Calculated properties

| crystal | symmetry | system | method | result |
|---|---|---|---|---|
| HfTi2Al4 | I4/mmm | (101) surface, 16.6 Å film | DFT-LDA | work function 4.58 eV |
| TiPtS3O | Cm, monoclinic | - | GGA-PBEsol | density of states within about 0.4 eV of the Fermi level 0.444 states/eV per atom |
| L12 AuCu3 | Pm-3m | Ru substituting for Cu, 1 in 24 | HSE | density of states within about 0.4 eV of the Fermi level 0.251 states/eV per atom |
| titanite-type CaGe2O5 | C2/c, monoclinic | substitutional vanadium impurity at the Ge site (6-fold site), 1-in-8 replacement | r²SCANh | calculated widest gap near the Fermi level 2.645 eV; calculated gap between filled and empty levels 2.645 eV; net spin moment of the cell 1 μB; largest spin moment on one atom 0.850 μB |